At the DFT (r2SCAN) level, a single interstitial Ir atom in a-TiSi2O6 (E_F − E_VBM = E_g/2) (remark: not checked against measurements; a learned potential made the glass) shows a most stable charge state of 1 e.